DFT results

[PBE] ZrGe3O8 (C222), ε_biax = +0.5% in the (001) plane: longest distance from Ge to its first shell of neighbours = 2.014 Å, strain normal to the (001) plane = -0.511 %
[PBEsol] SnZn2GeN4 (Pc), under uniaxial strain of -1% in the [100] direction: longest distance from Ge to its first shell of neighbours = 1.900 Å, mean transverse strain = 0.245 %
[PBE] SnGe2Si3N8 (Pm), under uniaxial strain of +1% in the [001] direction: longest distance from Ge to its first shell of neighbours = 1.882 Å, mean transverse strain = -0.274 %
[PBE] Ge2SiC (Pmm2): longest distance from Ge to its first shell of neighbours = 2.515 Å
[rev-vdW-DF2] Sn3GeO4 (P21), ε_biax = -2% in the (010) plane: longest distance from Ge to its first shell of neighbours = 1.963 Å, strain normal to the (010) plane = 0.252 %
[r²SCAN] Zn2SiGeP4 (Pc), ε_biax = +2.4% in the (010) plane: longest distance from Ge to its first shell of neighbours = 2.386 Å, strain normal to the (010) plane = -1.177 %
[PBEsol] NiPdGe2 (Pmn21), ε_biax = -2.4% in the (001) plane: longest distance from Ge to its first shell of neighbours = 2.818 Å, strain normal to the (001) plane = 3.097 %
[PBEsol] Si3C2Ge (Imm2): longest distance from Ge to its first shell of neighbours = 2.379 Å
[PBEsol] Si4CGe3 (Amm2): longest distance from Ge to its first shell of neighbours = 2.444 Å
[PBE] ZrGeSi4N8 (Pm), under uniaxial strain of +1% in the [001] direction: longest distance from Ge to its first shell of neighbours = 1.910 Å, mean transverse strain = -0.299 %
[PBE] NbIrGe (Pnma), +1.5% biaxial strain in the (001) plane: longest distance from Ge to its first shell of neighbours = 2.858 Å, strain normal to the (001) plane = -1.159 %
[r²SCAN] SnGeSi (Imm2), under uniaxial strain of +1% in the [100] direction: longest distance from Ge to its first shell of neighbours = 2.611 Å, mean transverse strain = -0.217 %